1. Gd$_{3}$Se$_{2}$F$_{4}$ (space group I4/mmm, No. 139): DFT (PBEsol) calculated band gap 0.00 eV